Computed values

the reaction CHCCHCHCC* + O* → CCCHCHCC* + OH* on Rh(100) | optB88-vdW//rev-vdW-DF2 (remark: the same calculation in rev-vdW-DF2 missed its lab check) | activation energy E_a (reference: reactants adsorbed separately): 1.35 eV
the reaction Ir(acac)* + H* → Ir* + Hacac* on Ir(100), Hacac: acetylacetone (enol), acac: acetylacetonate | rev-vdW-DF2 (remark: this method missed its lab check; the saddle is only one stage's, and another may be higher; DFT didn't follow the whole path) | activation energy E_a (reference: reactants adsorbed separately): 1.49 eV
NH3(a) + F(a) → NH2(a) + HF(a) on NiAl(100) (Al-terminated) | r²SCAN+rVV10//rev-vdW-DF2 (remark: the same calculation in rev-vdW-DF2 missed its lab check; a lower minimum lies just before the saddle; a reactant or product has no intact minimum) | activation energy E_a (reference: reactants adsorbed separately): 1.90 eV
reaction Ta((CH3)3CN)(N(CH3)2)2(NH2)* + H* → Ta((CH3)3CN)(N(CH3)2)(NH2)* + HN(CH3)2* on N-terminated ε-TaN(10-11) | RPBE//rev-vdW-DF2 | activation energy E_a (reference: reactants adsorbed separately): 1.81 eV
surface step Zr(C2H5)F3* + H* → ZrF3* + C2H6* on the Al-terminated (110) surface of D0_23 ZrAl3 | r²SCAN+rVV10//rev-vdW-DF2 (remark: the same calculation in rev-vdW-DF2 missed its lab check; the saddle is only one stage's, and another may be higher; DFT didn't follow the whole path) | activation energy E_a (reference: reactants adsorbed separately): 0.79 eV
reaction Ti(CH3)2Cp2* + H* → Ti(CH3)2(Cp)* + CpH* on Si-terminated C49-TiSi2(021) (axes a < c < b) | rev-vdW-DF2 (remark: this method missed its lab check; the saddle is only one stage's, and another may be higher; the barrier may be far too high, as the path may not begin at the reactant's lowest pose; DFT didn't follow the whole path) | activation energy E_a (reference: reactants adsorbed separately): 1.98 eV
reaction Zr(MeCp)2* + H* → Zr(MeCp)* + MeCpH* on Si-terminated ZrSi2(021) (axes c < a < b), MeCpH: 1-methylcyclopentadiene | rev-vdW-DF2 (remark: this method missed its lab check; the saddle is only one stage's, and another may be higher; DFT didn't follow the whole path) | activation energy E_a (reference: reactants adsorbed separately): 2.19 eV
HfBr2* + H* -> HfBr* + HBr* on Hf/N-terminated HfN (100) | optB88-vdW//rev-vdW-DF2 (remark: the same calculation in rev-vdW-DF2 missed its lab check; a lower path, on which other bonds change too, may exist; freeing the products takes more than this barrier; a reactant or product has no intact minimum) | activation energy E_a (reference: reactants adsorbed separately): 3.51 eV
reaction SiCH3* + H* → CH4* + Si* on Sc/Si-terminated ScSi(010) (axes c < a < b) | r²SCAN+rVV10//rev-vdW-DF2 (remark: the same calculation in rev-vdW-DF2 missed its lab check; only an estimate, as no saddle converged) | activation energy E_a (reference: reactants adsorbed separately): 1.08 eV
reaction Mo((CH3)3CN)2(N(CH3)2)2* + H* → Mo((CH3)3CN)2(N(CH3)2)* + HN(CH3)2* on Mo/Si-terminated tetragonal MoSi2(110) | rev-vdW-DF2 (remark: this method missed its lab check) | activation energy E_a (reference: reactants adsorbed separately): 1.09 eV
MoO2Br2* + Al* → MoO2Br* + AlBr* over Mo(321) at an Al precoverage of 5.4 per nm², 1.11 nm² cell | optB88-vdW//rev-vdW-DF2 (remark: the same calculation in rev-vdW-DF2 missed its lab check on clean surfaces' barriers; it may split as it lands) | activation energy E_a (reference: reactants adsorbed separately): 0.30 eV
surface step Ta(CH3)3Cl2* + H* → Ta(CH3)2Cl2* + CH4* on the Si-terminated TaSi2(10-12) surface carrying 13.8 preadsorbed H per nm², 1.53 nm² cell | RPBE//rev-vdW-DF2 (remark: the surface itself rearranges; the layer rearranges into a higher form than its reference, and a lower one may exist) | activation energy E_a (reference: reactants adsorbed separately): 1.76 eV